Simulation summary

Calculations on BaSr<sub>2</sub>Hf<sub>3</sub>O<sub>9</sub> (P-3m1) with PBEsol yield a ρ<sub>calc</sub> of 7.832 g/cm³, a mean nearest-neighbour (NN) spacing of 2.222 angstrom, a cell parameter a of 5.832 angstrom, a c of 7.140 angstrom and a ⟨d⟩ from the Hf site to its 6 NNs of 2.062 angstrom.
Calculations on ordered Si<sub>2.5</sub>Ge<sub>0.5</sub>C<sub>2</sub> (P3m1) with LDA yield an electronic density of states near the Fermi level (within about 0.2 eV) of 0.199 states/eV per atom.
With PBEsol, we obtain for PbGe<sub>3</sub>Si<sub>2</sub>N<sub>8</sub> (Pm) (remark: doubtful: it includes the strain energy of another functional's geometry) a ΔE<sub>f</sub> of -0.20 eV per atom.
With PBE, we obtain for Sc<sub>2</sub>ZnPb (P4/mmm) (+4.5% uniaxial strain along [100]) an electronic density of states near the Fermi level (within about 0.2 eV) of 0.693 states/eV per atom and a Fermi velocity averaged over the Fermi surface of 2.991 10⁵ m/s.
With PBEsol, we obtain for SnZn<sub>3</sub>Zr<sub>4</sub>O<sub>12</sub> (Im-3) a calculated E<sub>g</sub> of 3.44 eV.
Calculations on GeSiCSn (Pm) (-0.5% biaxial strain in the (010) plane) with PBEsol yield a cell parameter a of 6.667 angstrom, a lattice parameter b of 3.288 angstrom, a c of 6.728 angstrom, a ρ<sub>calc</sub> of 5.341 g/cm³, a mean nearest-neighbour (NN) spacing of 2.094 angstrom and a shortest Si nearest-neighbour distance of 1.839 angstrom.
Calculations on ordered Sn<sub>0.5</sub>Si<sub>0.5</sub>O<sub>2</sub> (P-6m2) with PBE yield a calculated lowest direct band-gap energy E<sub>dir</sub> of 2.598 eV.
Calculations on Mo<sub>3</sub>CrN<sub>4</sub> (P2/m) (+1% biaxial strain in the (001) plane) with PET-OMat-S (machine-learned potential) yield an energy relative to the unstrained structure of 3.086 meV atom⁻¹ and an average in-plane stress (tensile positive) of 4.994 GPa.